Calculated properties

Crystal & Symmetry & Method & avg. distance from S to its 6 NNs [Å] & avg. distance from Se to its 6 NNs [Å] \\
\hline
Pb3Sn2Se2S3 & C2/m & r²SCAN & 2.971 & 3.043 \\